Computed values

Within r2SCAN+rVV10, LaYSe3 [Pnma] (no spin) is found to have a ρ of 5.92 g cm⁻³ and a cohesion energy of 5.62 eV per atom.
PdSiS [Pca21] was studied in r2SCAN+rVV10, where its ρ equals 5.66 g cm⁻³, its ΔE vs. competing phases equals 140 meV per atom and its cohesion energy equals 4.70 eV per atom.
Within revTPSS, ScRu8Si7 [Pm-3m] is found to have a ρ of 8.63 g cm⁻³ and a DOS at the Fermi level of 0.15 per eV per atom.
Within r2SCAN+rVV10, CsMgBi [P4/nmm] is found to have a ρ of 5.40 g cm⁻³, a ΔE vs. competing phases of -136 meV per atom and a cohesion energy of 2.36 eV per atom.
Pt4ZnAl4Si3 [R3m] was studied in revTPSS, where its ρ equals 8.74 g cm⁻³ and its DOS at the Fermi level equals 0.37 per eV per atom.
RbCr2Te4 [R-3m] was studied in r2SCAN+D4, where its ρ equals 5.81 g cm⁻³, its ΔE vs. competing phases equals 58 meV per atom and its DOS at the Fermi level equals 0.31 per eV per atom.
Na3VO4 [Pnma] was studied in r²SCAN, where its ρ equals 2.58 g cm⁻³, its ΔE vs. competing phases equals -79 meV per atom and its cohesion energy equals 4.75 eV per atom. In the lab, Na3VO4 (cubic) shows a density of 2.722 g/cm³.
Within r²SCAN, Mn2Fe3Sb4 [P42/m] is found to have a ρ of 7.07 g cm⁻³, a cohesion energy of 3.39 eV per atom and a DOS at the Fermi level of 0.542 per eV per atom.
NaSbTe2 [Fd-3m] was studied in r2SCAN+rVV10, where its ρ equals 5.37 g cm⁻³, its ΔE vs. competing phases equals -26 meV per atom and its cohesion energy equals 2.76 eV per atom. Experimentally, NaSbTe2 (cubic, Fm-3m) has a density of 5.24 g/cm³ (calculated from lattice parameters; quenched, metastable).
Within r2SCAN+rVV10, LiNiBi [F-43m] is found to have a ρ of 8.38 g cm⁻³, a ΔE vs. competing phases of 137 meV per atom, a cohesion energy of 3.17 eV per atom and a DOS at the Fermi level of 0.55 per eV per atom.
KMgB3O6 [C2221] was studied in r²SCAN, where its ρ equals 2.14 g cm⁻³ and its cohesion energy equals 6.04 eV per atom.
Within r²SCAN, NiGaGe [R-3m] is found to have a ρ of 7.49 g cm⁻³, a ΔE vs. competing phases of 40 meV per atom, a cohesion energy of 4.05 eV per atom and a DOS at the Fermi level of 0.32 per eV per atom.
6H-BN was studied in r2SCAN+rVV10, where its ρ equals 3.51 g cm⁻³, its ΔE vs. competing phases equals 28 meV per atom and its cohesion energy equals 6.93 eV per atom. In the lab, BN (phase not stated) shows a density of 2.27 g/cm³ (theoretical full density, non-cubic form) and a cohesive energy of 308.48 kcal/mol (single crystal, atomization enthalpy at 298.15 K).
LuWN3 [Pbcn] was studied in r²SCAN, where its ρ equals 8.85 g cm⁻³, its ΔE vs. competing phases equals -81 meV per atom and its cohesion energy equals 6.50 eV per atom.
Within r²SCAN, Zn3Ga6Ge2SiAs3P9 [Cm] is found to have a ρ of 4.36 g cm⁻³, a ΔE vs. competing phases of 10 meV per atom and a cohesion energy of 3.44 eV per atom.
Within r²SCAN, Rb3Cr7O12 [C2/m] is found to have a ρ of 5.16 g cm⁻³, a ΔE vs. competing phases of -2 meV per atom and a cohesion energy of 5.02 eV per atom.